HfZnAsN (space group R-3m) by r²SCAN → G-modulus 57 GPa, modulus of elasticity in tension 149 GPa
Li3VO4 (space group I-42m) by r2SCAN+rVV10 → G-modulus 39 GPa, modulus of elasticity in tension 100 GPa
Ta3Al3C (tantalum aluminum carbide) (space group Fd-3m) by r²SCAN → G-modulus 124 GPa, modulus of elasticity in tension 309 GPa
RbNaLiTlF6 (space group C2/c) by r²SCAN → G-modulus 16 GPa, modulus of elasticity in tension 43 GPa
LiGdMg2(BF4)8 (space group C2/m) by r2SCAN+rVV10 → G-modulus 17 GPa, modulus of elasticity in tension 41 GPa
FeTi3O7 (space group P-1) by r²SCAN → G-modulus 83 GPa, modulus of elasticity in tension 220 GPa
LiVO2(OH)2 (space group P1) by r2SCAN+rVV10 → G-modulus 12 GPa, modulus of elasticity in tension 33 GPa
Li7Sr4CuSi4O16 (space group P-4) by r²SCAN → G-modulus 51 GPa, modulus of elasticity in tension 131 GPa
Y2AlSi (space group P21/m) by r²SCAN → G-modulus 57 GPa, modulus of elasticity in tension 137 GPa
AuInO2 (gold indium oxide) (space group R-3m) by r2SCAN+rVV10 → G-modulus 35 GPa, modulus of elasticity in tension 96 GPa
Li2PO2N (space group Cmc2_1) by r²SCAN → G-modulus 64 GPa, modulus of elasticity in tension 156 GPa
Ca3CdO4 (space group Cmmm) by r²SCAN → G-modulus 71 GPa, modulus of elasticity in tension 179 GPa
Zr3Cd2B4 (zirconium cadmium boride) (space group P-3m1) by r2SCAN+rVV10 → G-modulus 75 GPa, modulus of elasticity in tension 191 GPa
SrYRh2 intermetallic (space group Pmmn) by PBEsol → G-modulus 23 GPa, modulus of elasticity in tension 60 GPa
Al6TcSi16SeO48 (space group P1) by r2SCAN+rVV10 → G-modulus 36 GPa, modulus of elasticity in tension 90 GPa
germanium(IV) selenide (space group Fdd2) by r2SCAN+rVV10 → G-modulus 13 GPa, modulus of elasticity in tension 32 GPa [lab value: GeSe2 (amorphous): shear modulus 10 GPa, Young's modulus 27.5 GPa]